monoclinic HfO2 in P21/c, Ca on Hf's site next to a vacancy of O, on the O site with 3 Hf neighbours at a mean 2.08 Å, net spin 0 μB at charge 0 and 1 μB at charge -1, in a metastable form at charge -1 | DFT (r2SCAN) (remark: the host also self-traps holes; such energies were too low in their lab check) | vertical emission energy if radiative (hole capture at charge -1): 2.27 eV